DFT results

formula & space group & theory & remark & energy of mixing from LiCl and LiI in the Fm-3m structure [meV/atom] \\
\hline
Li$_{2}$ICl & P4/mmm, No. 123 & DFT-PBE & doubtful: the cell and its end members may not have kept one structure & 74.80 \\